[LDA] W2Ni3Si in P6_3/mmc, #194, Nb_W, dopant: Nb, 25%: DOS near E_F (about ±0.4 eV) = 1.061 states/eV per atom